Formula  Case  Theory  Remark  Result
yttrium and tungsten co-doped Hf0.5Zr0.5O2, monoclinic P21/c polymorph, 6.25% and 3.12% of cation sites respectively  stress-free, one quasi-random Zr15Hf14Y2WO64 cell  r2SCAN+rVV10  -  mean static permittivity (at fixed strain) 19.2; lowest principal static permittivity (at fixed strain) 15.4; middle principal static permittivity (at fixed strain) 20.1; highest principal static permittivity (at fixed strain) 21.9
aqueous complex formation ([TiO(H2O)5]^2+ + C7H6O3 = [Ti(C7H5O3)(OH)(H2O)3]^2+ + 2 H2O)  ligand, in any protonation state: salicylate  ωB97M-V/C-PCM//B3LYP-D4 with no outer waters  not checked against measurements, and ωB97M-V/SMD's mean absolute error on binding constants is 9.3 log units  log10 of the equilibrium constant at 25 °C 0.2
amorphous Ga-Zn oxide (Ga:Zn = 5:1)  Ga atom (neighbours O at 1.87, 1.89, 1.99, 2.04 and 2.09 Å; nearest metal Ga at 2.80 Å; 2.22 Å from the defect) at an O vacancy holding two H (charge +1; as two H on metals; the missing O was bonded to 2 Ga and 1 Zn; nearest metals Ga at 1.8 Å, Ga at 2.2 Å, Zn at 2.3 Å, Ga at 2.9 Å and Ga at 3.2 Å)  r2SCAN meta-GGA  a learned potential made the glass; the structure isn't a minimum in HSE06; this form is never the stable one in HSE06  net s spin on the atom (in its PAW sphere) -0.001 electrons; net p spin on the atom (in its PAW sphere) 0.000 electrons; net d spin on the atom (in its PAW sphere) 0.001 electrons
gas-phase reaction In(NMe2)3 → InH(NMe2)2 + MeN=CH2  -  transition-state theory on ωB97M-V//PBE0-D3(BJ)  not checked against measurements  log10 of the high-pressure rate constant in s⁻¹ (300 °C) -1.5; log10 of the high-pressure rate constant in s⁻¹ (400 °C) 0.8